We ran r2SCAN on PbSb₂O₆ [P3̄1m] (remark: no self-trapped carrier was found) and found that its self-trapping energy EST for electrons is 0.00 eV and its EST (electron localised on a metal or metalloid) is 0.00 eV.

When Tl₂PbO₄ [Pnma] is calculated with r2SCAN, the self-trapping energy EST for electrons is 0.05 eV and the self-trapped electron level depth is 0.85 eV.

We ran r2SCAN on CaAlO(BO₃) [Ccc2] (remark: no self-trapped carrier was found) and found that its self-trapping energy EST for electrons is 0.00 eV.

When V₂MoO₈ [Cmm2] is calculated with r2SCAN+rVV10 (remark: no self-trapped carrier was found), the self-trapping energy EST for electrons is 0.00 eV.